{"compound": "Si–O bond cleavage in the silicon oxynitride cluster model Si(NHSiH3)2(OH)-OSiH3 by HF in aqueous solution", "system": "3 further explicit waters, etchant at 1 mol/L, associative path", "method": "LC-ωPBE-D3(BJ)/SMD//B3LYP-D4", "remark": "this method missed its lab check", "ΔG of the reactant complex vs. separated reactants (25 °C) [kJ mol⁻¹]": 32.5, "Gibbs energy change at 25 °C on going from the separated reactants to transition state 1 (Si-F formation accompanied by 2 H transfers) [kJ mol⁻¹]": 55.0, "free-energy difference at 25 °C (first intermediate, an adduct, minus separated reactants) [kJ mol⁻¹]": 46.1, "Gibbs free energy of the second intermediate (adduct) relative to the separated reactants at 25 °C [kJ mol⁻¹]": 42.7, "G_rel of the 3rd TS (Si-O bond-breaking step, T = 25 °C, zero at isolated reactants) [kJ mol⁻¹]": 48.2, "Gibbs free energy change from the separated reactants to the product complex at 25 °C [kJ mol⁻¹]": 20.7}
{"compound": "aqueous cleavage of the Ge-O bond of Ge(OH)3-OSiH3 (a cluster model of SiGe's oxide) by water (helped by NH3)", "system": "3 further explicit waters, etchant at 1 mol/L, associative path", "method": "PBE0-D3(BJ)/SMD//B3LYP-D4", "remark": "this method missed its lab check", "ΔG of the reactant complex vs. separated reactants (25 °C) [kJ mol⁻¹]": 16.6, "Gibbs free energy of the first transition state (Ge-O bond formation and H transfer) relative to the separated reactants at 25 °C [kJ mol⁻¹]": 28.7, "free energy of the adduct intermediate relative to the isolated reactants at 25 °C [kJ mol⁻¹]": 9.6, "G(TS2) − G(separated reactants) for the Ge–O bond-breaking step at 25 °C [kJ mol⁻¹]": 36.8, "Gibbs free energy change from the separated reactants to the product complex at 25 °C [kJ mol⁻¹]": 8.9}
{"compound": "aqueous etching reaction in which HF acts with H3PO4 to split the Si–N bond of Si(NHSiH3)3-NH2 (a model cluster for Si3N4)", "system": "3 further explicit waters, etchant at 1 mol/L, its parts already together, associative path", "method": "PBE0-D3(BJ)/SMD//B3LYP-D4", "remark": "this method missed its lab check", "ΔG of the reactant complex vs. separated reactants (25 °C) [kJ mol⁻¹]": -18.7, "Gibbs free energy of the first transition state (Si-O bond formation) relative to the separated reactants at 25 °C [kJ mol⁻¹]": 10.8, "free-energy difference at 25 °C (first intermediate, an adduct, minus separated reactants) [kJ mol⁻¹]": -12.5, "Gibbs energy ΔG of transition state 2 (transfer of hydrogen) relative to the infinitely separated reactants at 25 °C [kJ mol⁻¹]": -9.3, "Gibbs free energy of the second intermediate (adduct) relative to the separated reactants at 25 °C [kJ mol⁻¹]": -30.1, "Gibbs free energy of the third transition state (Si–F bond formation with 2 H transfers) relative to the separated reactants at 25 °C [kJ mol⁻¹]": 13.7}
{"compound": "the aqueous cleavage of the Ge-O bond of Ge(GeH3)3-OH (a cluster model of germanium) by HF", "system": "3 further explicit waters, etchant at 1 mol/L, direct path with no adduct", "method": "LC-ωPBE-D3(BJ)/SMD//B3LYP-D4", "remark": "this method missed its lab check", "ΔG of the reactant complex vs. separated reactants (25 °C) [kJ mol⁻¹]": 11.2, "relative Gibbs energy of the TS at 25 °C (Ge-F formation, Ge-O cleavage and 4 H transfers, separated reactants = 0) [kJ mol⁻¹]": 74.4, "Gibbs free energy change from the separated reactants to the product complex at 25 °C [kJ mol⁻¹]": 10.8}